- amorphous phase of In-Ga-Zn-O with 3:2:1 cation stoichiometry, In atom (bonded to 6 O; 3.45 Å from the defect) at an O vacancy holding two H (charge 0; as two H on metals; the missing O was bonded to 1 In and 2 Ga; nearest metals Ga at 2.1 Å, In at 2.1 Å, Ga at 2.4 Å, Ga at 3.2 Å and In at 3.7 Å): LAK on r²SCAN geometries (remark: such values missed their lab check, which had only other elements; a learned potential made the glass) ¹¹⁵In quadrupolar coupling constant C_Q 297 MHz
- amorphous In-Zn-O with In:Zn = 5:1, In atom (with a share of the trapped electrons; neighbours O at 2.06, 2.08, 2.19 and 2.52 Å; nearest metal In at 2.77 Å; 2.0 Å from the defect) at an O vacancy holding one H (charge -1; as H on metal; the missing O was bonded to 4 In; nearest metals In at 1.9 Å, In at 2.0 Å, In at 2.3 Å, In at 2.9 Å and Zn at 3.7 Å): HSE06 on r²SCAN geometries (remark: such values missed their lab check, which had only other elements; a learned potential made the glass; it may ionize in a larger cell; metals trap two of the electrons, and in HSE06 such forms are almost never as stable as charge +1) ¹¹⁵In quadrupolar coupling constant C_Q -241 MHz, η (EFG) 0.86